First-principles data

| formula | space group | functional | remark | Ba2CaRuO6–Sr2CaRuO6 mixing energy (Fm-3m endmembers as reference) [meV/atom] |
|---|---|---|---|---|
| BaSrCaRuO6 | F-43m | r2SCAN+D3(BJ) | not the ground state; doubtful: the cell and its end members may not have kept one structure | 3.586 |